Computed values

DFT (r2SCAN) predicts that OsSbS(010) surface (P2_1/c) (SbS-terminated, with Os beneath) has a theoretical E_gap at the surface of 0.36 eV.

DFT (r2SCAN) gives the (001) surface of ScVO2(SeO3)2 (P21/c) (ending in O2Se over O) a theoretical E_gap at the surface of 2.78 eV.

DFT (r2SCAN) predicts that Bi6SeO12(11-20) surface (R-3) (Bi-terminated, with O and BiO beneath) has a theoretical E_gap at the surface of 2.29 eV.

DFT (r2SCAN) predicts that Ca2Nb2O7(110) surface (Cmc2_1) (CaO-terminated, with O beneath) has a theoretical E_gap at the surface of 3.30 eV.

r2SCAN+U gives MnTaO4(010) surface (P2/c) (terminated by 2 O, with Mn beneath) a theoretical E_gap at the surface of 0.93 eV.

r2SCAN+rVV10 gives In2SiF6(001) surface (Fmmm) (In-terminated, with 2 F beneath) a theoretical E_gap at the surface of 2.51 eV.

DFT (r2SCAN) gives the (001) surface of AlPO4·2H2O (P21/c) (ending in half a plane of H over O) a theoretical E_gap at the surface of 5.81 eV.

DFT (r2SCAN) gives Y2HfO5(001) surface (Cmcm) (Y-terminated, with O beneath) a theoretical E_gap at the surface of 3.61 eV.

r2SCAN+U gives WOF3(001) surface (P2_12_12_1) (terminated by half a plane of F, with W, OF, OF, W, 4 F and W beneath) a theoretical E_gap at the surface of 0.79 eV.

DFT (r2SCAN) predicts that the (010) surface of ZnInGaO4 (Cmcm) (ending in half a plane of In2O4 over ZnGa) has a theoretical E_gap at the surface of 1.59 eV.

DFT (r2SCAN) predicts that the (112) surface of BaLa2FeS5 (I4/mcm) (ending in half a plane of Fe2S2 over S) has a theoretical E_gap at the surface of 0.22 eV.

DFT (r2SCAN) gives the (10-2) surface of delta′-SrSiO3 (P21/c) (ending in O (out of SrO) over Sr (out of SrO) and Si) a theoretical E_gap at the surface of 4.41 eV.